First-principles data

CaHf(PO4)2 in C2/m was studied in r2SCAN, where its enthalpy of formation equals -3.0 eV atom⁻¹. MgSiAsP in Cc was studied in HSE06, where its net magnetic moment μ equals 0.0 Bohr magnetons per atom. Within r2SCAN+rVV10, a (103)-oriented surface of Rb$_{3}$Bi$_{2}$I$_{6}$Br$_{3}$ in P2$_{1}$/c, monoclinic is found to have a specific surface energy of 0.2 J/m². Within r2SCAN, RbAlO$_{2}$ in Fd$\bar{3}$m, cubic is found to have a shear modulus μ of 47 GPa and a Young's modulus of 122 GPa. V$_{5}$Ge in Cmmm, orthorhombic was studied in LDA, where its net magnetic moment μ equals 0.0 Bohr magnetons per atom. Within r2SCAN, from the Fermi surface, CuBe in Pm-3m is found to have a mean free-carrier plasma frequency ω$_{pl}$ of 9.73 eV. A (10$\bar{1}$0)-oriented surface of MnCo$_{5}$Ge$_{3}$ in P6$_{3}$/mcm, hexagonal was studied in r2SCAN, where its adsorption energy of the undissociated CO$_{2}$ molecule with the r²SCAN meta-GGA equals -0.12 eV. HfPdCu$_{2}$ in Pmmn, orthorhombic was studied in r2SCAN, where its mean atomic volume equals 15 Å³ per atom.